| Crystal | Space group | Case | Method | Result | experiment |
|---|---|---|---|---|---|
| LiAg2AsO4 | #112 | - | a fit to the RPA's screening (on r2SCAN's bands) | screening wave vector 1.36 Å⁻¹ | - |
| scandium sesquitelluride (Sc2Te3) | #167 | spin-restricted | r2SCAN+rVV10 | volumetric mass density 5.22 g/cc; cohesive energy (E_coh) 4.59 eV/atom | Sc2Te3 (phase not stated): density 5.29 g/cm³, cohesive energy 4.38 eV per atom (heats of formation) |
| BaTa2Se4 | #25 | - | r2SCAN+rVV10 | calculated electronic band gap 0.6 eV | - |
| MgNb2Si | #57 | - | DFT-r2SCAN | volumetric mass density 5.43 g/cc; energy above the convex hull of competing phases 82 meV atom⁻¹; cohesive energy (E_coh) 5.22 eV/atom; DOS at the Fermi level 0.59 per eV per atom | - |